First-principles data

When a (11-20)-oriented surface of HfSiC2 (space group No. 156) (t_film = 6.7 Å) is calculated with DFT (LDA), the surface energy is 1.8 J/m^2.
We ran DFT (PBE) on a (10-10)-oriented surface of NiFe (space group No. 166) (t_film = 4.4 Å) and found that its surface energy is 2.2 J/m^2.
We ran DFT (PBEsol) on a (1 0 0)-oriented surface of ordered TiSi0.5Ge0.5 (space group No. 12) (t_film = 8.7 Å) and found that its surface energy is 1.3 J/m^2.
When a (1 1 0)-oriented surface of zincblende gallium(III) antimonide (space group No. 216) (t_film = 8.6 Å) is calculated with DFT (LDA), the surface energy is 0.7 J/m^2.
When a (0 1 0)-oriented surface of YScN2 (space group No. 12) (t_film = 5.0 Å) is calculated with DFT (PBEsol), the surface energy is 2.7 J/m^2.
We ran DFT (PBE) on a (1 0 0)-oriented surface of TiNiSi2 (space group No. 59) (t_film = 5.8 Å) (remark: doubtful: it includes the strain energy of another functional's geometry) and found that its surface energy is 1.2 J/m^2.
When a (11-20)-oriented surface of TiRh (space group No. 166) (t_film = 7.3 Å) is calculated with DFT (PBE) (remark: doubtful: it includes the strain energy of another functional's geometry), the surface energy is 1.8 J/m^2.
When a (1 0 0)-oriented surface of ordered InSe0.5S0.5 (space group No. 31) (t_film = 6.1 Å) is calculated with DFT (PBE), the surface energy is 0.5 J/m^2.
When a (1 1 0)-oriented surface of zincblende cadmium(II) selenide (t_film = 17.2 Å) is calculated with DFT (PBEsol), the surface energy is 0.3 J/m^2.
We ran EAM (force field) on a (0001)-oriented surface of Fe2PtNi9 (space group No. 164) (t_film = 18.6 Å) and found that its surface energy is 1.7 J/m^2.
We ran DFT (PBEsol) on a (11-20)-oriented surface of wurtzite zinc monosulfide (space group No. 186) (t_film = 7.7 Å) (remark: doubtful: it includes the strain energy of another functional's geometry) and found that its surface energy is 0.5 J/m^2.
When a (1 1 0)-oriented surface of L21 MgNi2Sn (t_film = 4.4 Å) is calculated with DFT (PBE), the surface energy is 0.9 J/m^2.
When a (1 1 1)-oriented surface of antifluorite dipotassium selenide (t_film = 12.9 Å) is calculated with DFT (LDA), the surface energy is 0.2 J/m^2.
When a (3 1 1)-oriented surface of calcium dichloride (space group No. 225) (t_film = 10.0 Å) is calculated with DFT (PBEsol), the surface energy is 0.3 J/m^2.
When a (1 1 0)-oriented surface of tin(IV) oxide (space group No. 122) (t_film = 8.3 Å) is calculated with DFT (PBE), the surface energy is 0.2 J/m^2.
We ran DFT (PBE) on a (0001)-oriented surface of AgCu3O2 (space group No. 166) (t_film = 9.2 Å) and found that its surface energy is 0.2 J/m^2.